Simulation summary

Formula, Space group, System, Theory, Remark, Result
ordered Nb₂Se₁.₅S₁.₅, Pm, superlattice with a 1 + 1 repeat, GFN1-xTB (tight binding), doubtful: the cell's symmetry or starting geometry may have kept it from a lower structure, electronic density of states near the Fermi level (within about 0.4 eV) 1.053 states/eV per atom
Mg2YAg, F-43m, -, WC, -, electronic density of states near the Fermi level (within about 0.4 eV) 0.629 states/eV per atom
Fe-Pd-Ni compound FePdNi₂, P4/mmm, -, DFT (r2SCAN), -, electronic density of states near the Fermi level (within about 0.4 eV) 0.653 states/eV per atom; spin polarization ratio near the Fermi energy -60.28 %; largest atomic spin magnetic moment 3.308 Bohr magnetons
LaYFe₂C₄ (lanthanum yttrium iron carbide), P1, superlattice with a 2 + 2 repeat, DFT (PBEsol), doubtful, electronic density of states near the Fermi level (within about 0.4 eV) 0.599 states/eV per atom; spin polarization ratio near the Fermi energy -22.46 %; largest atomic spin magnetic moment 0.961 Bohr magnetons
Fe-Pt-Mn-Ni compound FePtMn₂Ni₄, Amm2, -, DFT (r2SCAN), -, electronic density of states near the Fermi level (within about 0.4 eV) 0.583 states/eV per atom; spin polarization ratio near the Fermi energy -41.55 %; largest atomic spin magnetic moment 3.676 Bohr magnetons
U-Co-Sn compound UCo₄Sn, F4̄3m, -, DFT (LDA), -, electronic density of states near the Fermi level (within about 0.4 eV) 1.395 states/eV per atom
TaAl2, Pnma, -, sX-LDA, -, electronic density of states near the Fermi level (within about 0.4 eV) 0.344 states/eV per atom
TiCo2CuAlGa, Pmm2, 1 + 1 superlattice, MS-PBEl, -, electronic density of states near the Fermi level (within about 0.4 eV) 0.570 states/eV per atom